rhombohedral Bi6 O12 V1(01-12) slab (space group R-3), top layer O, then Bi and O / r2SCAN / surface energy per unit area 0.46 J/m2
orthorhombic Bi2 O9 W2 (space group Pbcn), antisite Bi on the W sublattice (BiW) / r²SCAN with HSE06 band edges / emission bandwidth at 300 K for electron capture by a center of charge 0 0.69 eV
orthorhombic B1 Ba2 F1 N2 (space group Pnma), missing Ba atom (VBa), crystallographic site 4c, frac. coords. [0.18, 0.25, 0.51] / DD-RSH-CAM / (+/2+) CTL above the VBM 0.03 eV / (+/2+) CTL below the CBM 4.81 eV / (-/+) CTL above the VBM 1.20 eV / (-/+) CTL below the CBM 3.64 eV / (2-/-) CTL above the VBM 1.53 eV / (2-/-) CTL below the CBM 3.30 eV
orthorhombic Cd1 O2 Zn1 (space group Pna2_1), Pr atom occupying a Cd lattice site (PrCd) / r²SCAN with HSE06 band edges (remark: Its formation energy is below zero at every Fermi level, so either the crystal takes up this defect in bulk, or a competing phase that would limit it isn't listed; 4f levels left out) / (0/+) CTL above the VBM 1.58 eV / (0/+) CTL below the CBM 0.02 eV
PrCuSn2 (space group Cmcm), (010) surface, ending in Sn over Pr / r2SCAN / displacement of surface tin atoms away from the middle of the slab 0.13 Å
andalusite (Al2SiO5), Al interstitial (Al_i) / r²SCAN with HSE06 band edges (remark: further charges may be stable) / number of unpaired electrons in the +3 charge state 0.00 / number of unpaired electrons in the +2 charge state 1 / number of unpaired electrons in the +1 charge state 0.00
zinc-blende CdTe (space group F-43m), P on Te's site next to a vacancy of Cd / HSE06 (remark: the host may rearrange around P_Te–v_Cd(0); P_Te–v_Cd can rearrange into a lower defect) / complex binding energy for neutral defects (positive if bound) 0.79 eV
hexagonal Al3 C3 Sc1(0001) slab (space group P6_3/mmc), top layer half a layer of Sc, then C, from the bulk band edges / HSE06 / ionization potential 1.73 eV
As2 Ga1 In1, diffusion of interstitial Si, ordered zinc-blende, charge state +2 / RPA+ on HSE06's orbitals (remark: The program warned of gap_may_close) / (0 0 1) in-plane migration barrier 0.73 eV
orthorhombic Ge1 O4 Ti1 (space group Cmmm), Nd atom occupying a Ti lattice site (NdTi) / r²SCAN with HSE06 band edges (remark: 4f levels left out) / (-/+) CTL above the VBM 0.53 eV / (-/+) CTL below the CBM 2.36 eV
tetragonal Be1 Sb2 Sn1(110) slab (space group I-42d), top layer Sb, then BeSn / r²SCAN+rVV10 / displacement of surface antimony atoms away from the middle of the slab 0.11 Å
chalcopyrite BeGeP2, missing Ge atom (VGe), defect formation energy minimized over growth conditions / r²SCAN with HSE06 band edges (remark: further charges may be stable) / formation energy in the +2 charge state with the Fermi level at the valence band maximum 1.81 eV / formation energy in the +1 charge state with the Fermi level at the valence band maximum 1.87 eV / formation energy in the 0 charge state with the Fermi level at the valence band maximum 2.27 eV / formation energy in the -2 charge state with the Fermi level at the valence band maximum 6.26 eV / formation energy in the -3 charge state with the Fermi level at the valence band maximum 7.94 eV